Simulation summary

Co2PtPd in P4/mmm, no. 123 (antiferromagnetic order between adjacent (100) planes) was studied in PBEsol, where its computed band gap Eg equals 0.00 eV. Co6N in P-31m, no. 162 (in the ferromagnetic phase) was studied in PBEsol, where its magnetic moment per atom equals 1.14 Bohr magnetons per atom. Y4InTe2S in I4/mmm, no. 139 was studied in HSE06 (remark: doubtful: it includes the strain energy of another functional's geometry), where its heat of formation equals -1.41 eV/atom. Within LDA, K2LiMnH6 in P-3m1, no. 164 is found to have a K0 of 20 GPa. Within PBEsol, W2Ru5Co in Amm2, no. 38 is found to have a minimum optical phonon frequency ω_min at the Γ point (imaginary modes negative) of 99.17 cm⁻¹. PWO in I41/amd, no. 141 was studied in PBEsol, where its heat of formation equals -1.90 eV/atom. Experimentally, PbWO4 (I41/a) has a formation enthalpy of -1121 kJ/mol (298 K). Within HSE12s+SOC, Ni2Au2In5Bi in P3m1, no. 156 (remark: doubtful) is found to have a mean density of states in a window of roughly ±0.2 eV centred on EF of 0.393 states/eV per atom. Cu2MnSiS3Se in Cm, no. 8 (under 7.5 GPa) was studied in HSE06, where its largest atomic spin magnetic moment equals 4.421 Bohr magnetons. ordered Ta0.5Nb0.5Co2 in P63mc, no. 186 was studied in MACE-MPA-0 (machine-learned potential), where its average volume per atom equals 12.8 A^3/atom. Within HSE06, Au3InBi in P3m1, no. 156 (remark: doubtful: it includes the strain energy of another functional's geometry) is found to have a heat of formation of -0.05 eV/atom. Within OFR2, CoSi2 in Pnnm is found to have a heat of formation of -0.18 eV/atom. Experiment gives CoSi2 (Fm-3m) a formation enthalpy of -103 kJ/mol. Within HSE06+D3, ordered Hf0.75Zr0.25S2 in R-3m, no. 166 (+2.4% [1-100] uniaxial strain) is found to have a mean lateral strain ε_lat of -0.468 %. Within PBEsol, Sc2MnAgC in P4/mmm, no. 123 (shear strain of +1.5% between the [001] and [110] directions) is found to have a mean density of states in a window of roughly ±0.4 eV centred on EF of 0.732 states/eV per atom, a largest atomic spin magnetic moment of 2.215 Bohr magnetons, a strain-induced change in total energy of 0.653 meV per atom and a shear component of the stress tensor of 0.892 GPa. Within r²SCAN, brannerite-type zinc metavanadate (remark: doubtful) is found to have an average electron effective mass of 1.69 mₑ. Within HSE12s, CrAsS2 in C2/m, no. 12 is found to have an average volume per atom of 19.2 A^3/atom. cadmium germanium phosphide in Amm2, no. 38 was studied in r²SCAN (remark: doubtful: it includes the strain energy of another functional's geometry), where its ΔE relative to the I-42d configuration equals 135.1 meV per atom. Pt4Cu3Al in I4/mmm, no. 139 (+2% (001) biaxial strain, out-of-plane dimension fixed) was studied in EAM (force field) (remark: doubtful: it relaxed to a cell whose proportions differ from the given one's by over 8%), where its strain-induced change in total energy equals 13.76 meV per atom and its mean biaxial stress (tension positive) equals 7.957 GPa. SrCrO2 in P4/mmm (-1% biaxial strain in the (100) plane) was studied in optPBE-vdW, where its average volume per atom equals 13.6 A^3/atom. SOI2 in P21/m, no. 11 was studied in GW (G0W0 from HSE06), where its computed Eg^dir equals 2.417 eV. Within MS-PBEl, MnPdP in Pmmn, no. 59 (moments alternating up-down-up-down) (remark: doubtful: it includes the strain energy of another functional's geometry) is found to have an E − E(FM start) of 383.4 meV per Mn atom. Y2Pt4ZnGa3 in P-4m2 was studied in SevenNet-0 (machine-learned potential), where its K0 equals 128 GPa. PdAu2F5 in C2/m was studied in PBEsol, where its heat of formation equals -0.80 eV/atom. Within PET-OMat-S (machine-learned potential), Na3LaCl6 in R3, no. 146 is found to have a K0 of 19 GPa. Zr2VAl3 in R-3m, no. 166 (without spin polarization) was studied in r²SCAN (remark: doubtful: it includes the strain energy of another functional's geometry), where its ΔE with respect to the FM-initialized state equals 47.62 meV per V atom.